Formula	Symmetry	System	Functional	Remark	Result
cubic Sc2O3	Ia-3	Cu diffusing interstitially, path: the lowest for long-range travel, charge +2	DFT-HSE06	a rival form or path lies close; the supercell may bias an open shell's anisotropy; not checked against measurements	minimum ∂Em/∂ε_biax over orientations, (001) plane, tensile strain positive -96 meV/%; dE_m/dε for in-plane biaxial strain, (001) plane (ε > 0 in tension, max. over orientations) 30 meV/%; lower limit over orientations of the slope of hopping barrier versus tensile strain, uniaxial loading along [110] -87 meV/%; largest (most positive) strain coefficient of the migration energy among orientations, under uniaxial tension along [110] 59 meV/%
CaF2	Fm-3m	Hf diffusing interstitially, path: the lowest for long-range travel, charge +2	DFT-r2SCAN	a rival form or path lies close; the supercell may bias an open shell's anisotropy; not checked against measurements	minimum ∂Em/∂ε_biax over orientations, (001) plane, tensile strain positive -147 meV/%; dE_m/dε for in-plane biaxial strain, (001) plane (ε > 0 in tension, max. over orientations) -41 meV/%; lower limit over orientations of the slope of hopping barrier versus tensile strain, uniaxial loading along [110] -93 meV/%; largest (most positive) strain coefficient of the migration energy among orientations, under uniaxial tension along [110] 71 meV/%
alpha-quartz GeO2	P3121	Ru migration by the interstitial mechanism, path: the lowest for long-range travel along one line, charge +1	DFT-HSE06	the supercell may bias an open shell's anisotropy; not checked against measurements	strain derivative of the migration barrier for biaxial strain in the (001) plane (tensile positive) -45 meV/%; lower limit over orientations of the slope of hopping barrier versus tensile strain, uniaxial loading along [100] -46 meV/%; largest (most positive) strain coefficient of the migration energy among orientations, under uniaxial tension along [100] 1 meV/%
MgO	Fm-3m	Fe migration by the interstitial mechanism, path: the lowest for long-range travel, charge 0	DFT-PBEsol	a rival form or path lies close; the supercell may bias an open shell's anisotropy; not checked against measurements	minimum ∂Em/∂ε_biax over orientations, (001) plane, tensile strain positive -3 meV/%; dE_m/dε for in-plane biaxial strain, (001) plane (ε > 0 in tension, max. over orientations) 31 meV/%; lower limit over orientations of the slope of hopping barrier versus tensile strain, uniaxial loading along [110] -17 meV/%; largest (most positive) strain coefficient of the migration energy among orientations, under uniaxial tension along [110] 15 meV/%